| Formula | Symmetry | System | experimental value | Functional | Result |
|---|---|---|---|---|---|
| Cs2YAuCl6 | No. 225 | - | - | GGA-PBE | volume per atom 31.8 Å³ per atom |
| RhCu | No. 221 | - | - | GGA-PBEsol | bulk modulus B0 216 GPa |
| SnCl4 | No. 13 | - | - | HSE03 | calculated minimum direct band gap 3.320 eV |
| ReSTe | No. 186 | - | - | PBE+D3(BJ) | electronic DOS in a window of about ±0.2 eV centered on the Fermi energy 0.777 states/eV per atom; Voigt–Reuss–Hill shear modulus 33.89 GPa; Hill-averaged Young's modulus 85.15 GPa; elastic stiffness coefficient c11 144.1 GPa; elastic stiffness coefficient c12 27.90 GPa; elastic stiffness coefficient c13 34.28 GPa |
| WPI | No. 187 | - | - | rev-vdW-DF2 | D_calc 9.268 g/cm^3; avg. NN distance rNN 2.631 angstrom; lattice parameter a 3.378 angstrom; c 12.39 angstrom; ⟨dNN⟩ (P site, 3-fold coordination) 2.448 angstrom |
| Ba2TiSnO6 | No. 25 | - | - | HSE | calculated minimum direct band gap 3.788 eV |
| TaCo2Al | No. 123 | magnetic moments reversed on every other (001) plane | TaCo2Al (phase not stated): saturation moment per atom = 0.375 μB (at 4.2 or 5 K) | GGA-PBEsol | magnetic moment per atom 0.00 μB per atom |
| WMo3Te8 | Imm2 | +2% biaxial strain in the (010) plane, other dimensions held | - | rev-vdW-DF2 | avg. NN distance rNN 2.747 angstrom; minimum first-shell distance around Te 2.746 angstrom; maximum first-shell bond length around tellurium 2.750 angstrom |